(101) As₂Rh₂Sr surface in I4/mmm, d_slab = 11.4 Å by r²SCAN -> WF 4.26 eV
(11-20) Al₂GaGeLa₂ surface in P-6m2, d_slab = 8.6 Å by r²SCAN -> WF 3.84 eV
Ba4SnP in P4/mmm, (101) surface, 18.2 Å film by SCAN+rVV10 -> WF 1.89 eV
IrMnTiZn, thin film exposing the (110) face, ~8 Å thick by r²SCAN (remark: doubtful) -> WF 4.57 eV
Ag3In in Pmmn, (100) surface, 7.1 Å film by GGA-PBEsol -> WF 4.56 eV
Co4Ni3 in P63/m, (0001) surface, 4.0 Å film by GGA-PBEsol -> WF 5.13 eV
(101) CoMg₂Sc₂ surface in I4/mmm, d_slab = 12.3 Å by LDA -> WF 3.07 eV
AuZn4Ga in P4/mmm, (110) surface, 4.8 Å film by r²SCAN (remark: doubtful) -> WF 4.46 eV
(010) C₂N₂Ti₅V₃ surface in Cm, d_slab = 6.8 Å by GGA-PBEsol -> WF 3.60 eV
P₃Tc₂, thin film exposing the (100) face, ≈10 Å thick, P → Sb substitution at the outermost P sites by GGA-PBEsol -> WF 4.55 eV
(110) O₄TiW surface in I4₁md, d_slab = 9.5 Å by GGA-PBEsol -> WF 4.82 eV
GeILa in P-3m1, two-dimensional structure, 2 ML by HSEsol+SOC (remark: doubtful) -> WF 4.21 eV
AgPd₅, thin film exposing the (010) face, ≈12 Å thick, Pd → Pt substitution at the outermost Pd sites by GGA-PBEsol -> WF 5.87 eV
(10-10) C₃Nb₄V₂ surface in P31m, d_slab = 4.6 Å by GGA-PBEsol -> WF 3.53 eV
HfZrNb2Sn2 in I4mm, (100) surface, 6.0 Å film by SOGGA -> WF 4.22 eV
LaPd2Au in Pmma, (001) surface, 6.8 Å film by SOGGA -> WF 3.73 eV